Simulation summary

Within r2SCAN+rVV10, polar orthorhombic (Pca21) Hf₀.₅Zr₀.₅O₂ with Sc on 6.25% of the cation sites and compensating vacancies on 1.56% of the O sites ((111) epitaxial film, +3% biaxial strain, alloy modeled by one Hf₁₅Zr₁₅Sc₂O₆₃ SQS) is found to have an effective coordination number around Sc of 5.9, a mean bond length around Sc of 2.138 Å, an effective coordination number around Hf of 6.5, a mean bond length around Hf of 2.140 Å, an effective coordination number around Zr of 6.4 and a mean bond length around Zr of 2.148 Å.
Within r2SCAN+rVV10, P42/nmc tetragonal ZrO₂, Sc on 6.25% of cation sites, compensating O vacancies on 1.56% of O sites (epitaxially strained to the (111) plane of the polar phase at +2% biaxial strain, in its own lowest-energy orientation, single Zr₃₀Sc₂O₆₃ SQS) (remark: the tetragonal cell is distorted, and is tetragonal only on average) is found to have an effective coordination number around Sc of 5.6, a mean bond length around Sc of 2.105 Å, an effective coordination number around Zr of 6.5, a mean bond length around Zr of 2.149 Å, an effective coordination number around O of 3.3 and a mean bond length around O of 2.147 Å.
Within r2SCAN+rVV10, polar orthorhombic (Pca21) HfO₂ with Sc on 6.25% of the cation sites and compensating vacancies on 1.56% of the O sites ((111) epitaxial film, -1% biaxial strain, alloy modeled by one Hf₃₀Sc₂O₆₃ SQS) is found to have an effective coordination number around Sc of 6.3, a mean bond length around Sc of 2.129 Å, an effective coordination number around Hf of 6.7, a mean bond length around Hf of 2.122 Å, an effective coordination number around O of 3.4 and a mean bond length around O of 2.121 Å.
tetragonal (P42/nmc) HfO2 with Sc on 6.25% of the cation sites and Ta on 6.25% of the cation sites (stress-free, one quasi-random Hf28Sc2Ta2O64 cell) was studied in r2SCAN+rVV10, where its effective coordination number around Sc equals 6.0, its mean bond length around Sc equals 2.140 Å, its effective coordination number around Hf equals 6.5, its mean bond length around Hf equals 2.132 Å, its effective coordination number around Ta equals 5.8 and its mean bond length around Ta equals 2.007 Å.
Within r2SCAN+rVV10, monoclinic (P21/c) HfO2 with Sc on 3.12% of the cation sites and Nb on 3.12% of the cation sites (stress-free, one quasi-random Hf30ScNbO64 cell) is found to have an effective coordination number around Sc of 6.6, a mean bond length around Sc of 2.149 Å, an effective coordination number around Hf of 6.7, a mean bond length around Hf of 2.125 Å, an effective coordination number around Nb of 6.5 and a mean bond length around Nb of 2.041 Å.